Computed values

Q: What does r²SCAN+rVV10 give for BiSbTe3 (P2/m)?
A: The net spin moment is 0.0 μB/atom.

Q: What does r²SCAN give for MgSb2Se2S2 (C2/m)?
A: The net spin moment is 0.0 μB/atom.

Task: estimate the r²SCAN result for KZn4ScO6 (R-3m).
Answer: net spin moment 0.0 μB/atom

Task: estimate the r²SCAN+rVV10 result for InGeAsS (P3m1).
Answer: net spin moment 0.0 μB/atom

Q: What does r²SCAN+D4 give for Mo2Si2P5 (R3m)?
A: The net spin moment is 0.0 μB/atom.

Q: What does r²SCAN give for TiSe (titanium monoselenide) (R-3m)?
A: The net spin moment is 0.0 μB/atom.

Q: What does r²SCAN give for V2CCl2 (P-3m1)?
A: The net spin moment is 0.0 μB/atom.

Q: What does r²SCAN give for LiTiB4 (P6/mmm)?
A: The net spin moment is 0.0 μB/atom.

Q: What does r²SCAN give for Hf2CdC (P63/mmc)?
A: The net spin moment is 0.0 μB/atom.

Task: estimate the r²SCAN result for LiAgPbTe2 (P3m1).
Answer: net spin moment 0.0 μB/atom

Q: What does r²SCAN give for NpCoC2 (P4/nmm)?
A: The net spin moment is 0.0 μB/atom.

Task: estimate the HSE result for SrLa2Se2S2 (Pnma).
Answer: net spin moment 0.0 μB/atom